Calculated properties

When an O atom (bonded to 1 In, 1 Ga and 2 Zn at 1.86 to 2.20 Å) in low-density a-InGaZnO₄ (ρ = 5.53 g/cm³) (quenched, defect-free, sample ID 2) is calculated with r²SCAN with semicore states (remark: such values missed their lab check; a learned potential made the glass), the ¹⁷O quadrupolar coupling constant C_Q is 3.78 MHz.